Calculated properties

Q: What does r²SCAN with the coupling to phonons give for Th2RhAu [P21/m]?
A: The electronic heat capacity coefficient γ$_{el}$ (r2SCAN functional) is 9.61 mJ/(mol K²).

Q: What does DFT (r2SCAN) give for SrC2O2N2 [R3c]?
A: The magnetization M is 0.0 μB per atom.

Q: What does r²SCAN+rVV10 give for AgSe$_2$Ta [P6$_3$/mmc, hexagonal]?
A: The magnetization M is 0.0 μB per atom.

Task: estimate the the Bethe-Salpeter equation (on r²SCAN's bands) result for CdIK [P4/nmm, tetragonal].
Answer: lowest singlet exciton binding energy from the Bethe–Salpeter equation 0.988 eV, E(first bright exciton) − E(S$_1$) 0.000 meV, total oscillator strength per unit volume of the lowest-energy bright exciton 3.84 per nm³ and ΔE$_{ST}$ 1135.6 meV

Task: estimate the r²SCAN+rVV10 result for As$_2$Cd$_2$SbSr$_2$ [C2/m, monoclinic].
Answer: theoretical bandgap energy 0.1 eV

Q: What does r²SCAN, static, by perturbation theory give for B$_6$ClK$_3$O$_{10}$ [R3m, rhombohedral]?
A: The powder average of the second-order non-linear coefficient d at zero frequency is 0.75 pm/V and the largest static nonlinear optical coefficient d for parallel polarisations is 1.06 pm/V.

Q: What does DFT (r2SCAN) give for CrLiS$_2$ [R3m, rhombohedral]?
A: The magnetization M is 0.0 μB per atom.

Task: estimate the DD-r²SCANH with spin-orbit coupling result for CsSn(CO3)F [P-6m2].
Answer: theoretical bandgap energy 4.8 eV